DFT results

Formula, Symmetry, Case, Theory, Remark, Result
alpha-quartz SiO₂, P3₂21, "point defect Agᵢ, charge 0, spin 1/2, about C2 symmetry", DD-PBE0 on HSE06 geometries, this charge is never the stable one, spin population summed over all Ag atoms 0.35 electrons; spin population summed over all O atoms 0.45 electrons; spin population summed over all Si atoms 0.20 electrons
HfO2, Pca21, "Ta on Hf's site, net spin 1 μB at charge -4 and 0 μB at charge -5", HISS, an unsure charge correction, mass-weighted displacement ΔQ between charge states -4 and -5 2.65 amu^½ Å; maximum atomic displacement between charge states -4 and -5 0.14 Å
aqueous-phase scission of the silicon–germanium bond in SiH₂(GeH₃)-GeH₃ (a molecular model for SiGe) by the HF₂⁻ ion, -, "3 further explicit waters, etchant at 1 mol/L, associative path", ωB97M-V/SMD//B3LYP-D4, "this method missed its lab check; rough, as its top isn't a saddle; ωB97M-V's barriers for Ge and SiGe are far above those from measured etch rates", "overall free-energy barrier ΔG‡ (25 °C, largest climb from the reactants or any earlier minimum) 75.4 kJ mol⁻¹; per-bond log10 TST rate (rate in s⁻¹) for 1 M etchant at T = 25 °C -0.4; Eyring log(k_2/M⁻¹ s⁻¹) per bond at 25 °C and infinite dilution -0.4"
oxygen interstitial defect in amorphous In-Ga-Zn oxide of metal composition In:Ga:Zn = 1:3:6, -, "at a site where it rests at charge 0 as a peroxide ion, with O bonded to Ga at 1.93 Å, Ga at 1.95 Å, and O bonded to Zn at 1.97 Å, Zn at 2.05 Å, Fermi level at the conduction band minimum, against ½O2", DFT-HSE06, "a learned potential made the glass; not checked against measurements, and a related check on crystals missed; a single hole may be bound too weakly; one site in one model; includes a lasting rearrangement of the glass", formation energy of the defect in the -1 charge state -0.13 eV
Al-to-Rh ligand transfer on Al/Rh-terminated RhAl(110) (Al(CH₃CH(CH₂)CH₃)3Cl* + RhCl₂* → Al(CH₃CH(CH₂)CH₃)2Cl* + Rh(CH₃CH(CH₂)CH₃)Cl₂*), -, -, harmonic transition-state theory on optB88-vdW//rev-vdW-DF2, the same calculation in rev-vdW-DF2 missed its lab check on barriers; a much lower path may exist; further bonds break past the saddle, log10 of the forward rate constant in site⁻¹ s⁻¹ at 200 °C and unit coverages 0.8; log10 of the forward rate constant in site⁻¹ s⁻¹ at 300 °C and unit coverages 3.0; log10 of the forward rate constant in site⁻¹ s⁻¹ at 400 °C and unit coverages 4.5
Ru(0001)/amorphous HfO₂/Ru(0001) stack, -, Hf atom (bonded to 5 O at 2.09 to 2.15 Å and 2 Ru at 2.86 to 3.27 Å; 2.0 Å from the defect's centre; 2.6 Å into the amorphous HfO2 from the electrode's outer plane) at an O vacancy (2.2 Å into the amorphous HfO2 from the electrode's outer plane) in a stack, PBEsol ΔSCF on r²SCAN geometries, "atoms' shifts narrowly missed their lab check; one small model of the interface; the stack has a lower, rebuilt form; includes a wider rearrangement of the stack; a final state screened by an electron from the metal, up to 1 eV under the poorly screened one; the frozen core made Hf's shifts 21% too large in test molecules", Hf 4f BE shift vs. the same atom without the defect 0.07 eV; initial-state term of ΔE_B(Hf 4f) relative to the same atom in the defect-free model 0.23 eV; final-state (screening) contribution to the Hf 4f binding energy shift relative to the same atom in the defect-free structure -0.16 eV
formation of the GaI⁺/O⁻ ion pair in electron collisions with free GaOI molecules, -, -, B2GP-PLYP-D3(BJ)//ωB97X-D3(BJ), not checked against measurements, thermochemical onset at 0 K 10.96 eV
"restructured amorphous InGaZnO₄ bearing OH groups, of which 0.9 per nm² have been replaced with chlorine", -, "reaction OH(surface) + 1/2 Cl2(g) → Cl(surface) + 1/2 O2(g) + 1/2 H2(g), 1.16 nm² cell", r²SCAN+rVV10, not checked against measurements; one patch of a glass that a learned potential made, mean reaction energy between zero coverage and this coverage 0.63 eV
O vacancy holding one H in amorphous In-Ga oxide (In:Ga = 1:1), -, "charge +1, with H bonded to Ga at 1.74 Å, Ga at 1.76 Å, and 2.65 Å from the nearest O", DFT-r2SCAN, a learned potential made the glass; this method's wavenumbers just missed their lab check, harmonic ν_max of H 1351 1/cm; QTAIM charge of H -0.49 e
Pt in place of one Ir atom 3.8 Å below the Ir(100) surface, -, -, RPBE on rescaled rev-vdW-DF2 geometries, "the same calculation in rev-vdW-DF2 missed its lab check on pure metals; the real surface reconstructs, unlike this one", reaction energy ΔE for host + Pt(s) → Pt-substituted host + Ir(s) 0.18 eV
O-site N at the (112̄0) 180° domain boundary in R3c LiNbO₃, -, "the Y wall, charge -1, defect at (0.25, 0.625, 0.875) of the non-polar parent's rhombohedral cell, one defect per 82 Å² of wall", PBEsol on r²SCAN+rVV10 geometries, "not checked against measurements; uncorrected for its images' field, which can attract the wall", "easier-direction activation barrier for a domain-wall step across the defect 0.077 eV; E_b (wall step through the defect, harder direction) 0.171 eV; E_a for domain-wall motion past the defect (overall, easy direction) 0.319 eV; overall DW propagation barrier across the defect site (harder direction) 0.351 eV"
Sn_Se in free-standing monolayer 1T-SnSe₂, -, -, r²SCAN+rVV10+SOC, such values missed their lab check, (+1/0) CTL above the VBM 0.54 eV; (+1/0) CTL below the CBM 0.54 eV; ε(+1/0) − E_vac -5.76 eV